| Crystal | Symmetry | System | Functional | Density of states within about 0.4 eV of the Fermi level [states/eV per atom] |
|---|---|---|---|---|
| C<sub>2</sub>Ge<sub>3</sub>Si<sub>5</sub> | Cm, monoclinic | - | PBEsol | 0.190 |
| BiH<sub>6</sub>Na | R-3, rhombohedral | neutral Bi-on-Na antisite defect, 32-atom supercell at -1.5% (0001) epitaxial strain | PBE | 0.115 |